Si, tellurium–gold complex (Te_Si–Au_Si), charge 0, spin 1/2, about Cs symmetry, nucleus: Te with 3 Si at 2.56 to 2.57 Å and 1 Au at 2.75 Å, part of the defect, 2.75 Å from the atom with the most spin / r2SCAN on HSE06 geometries (remark: the isotropic part lacks core polarization; in a test radical the isotropic part was over 25% off the all-electron value) / isotropic hyperfine constant a_iso of tellurium-125: 35.8 MHz / anisotropic ¹²⁵Te hyperfine constant b (A∥ = a + 2b): 2.43 MHz
m-ZrO2, tellurium on the oxygen site (Te_O), charge +1, spin 1/2, on the O site with 3 Zr at a mean 2.09 Å, about C1 symmetry, nucleus: Te with 2 O at 2.40 to 2.64 Å and 4 Zr at 2.60 to 2.96 Å, part of the defect and with the most spin / r2SCAN on HSE06 geometries (remark: this charge is never the stable one; the isotropic part lacks core polarization; in a test radical the isotropic part was over 25% off the all-electron value) / isotropic hyperfine constant a_iso of tellurium-125: -59.5 MHz / anisotropic ¹²⁵Te hyperfine constant b (A∥ = a + 2b): -674 MHz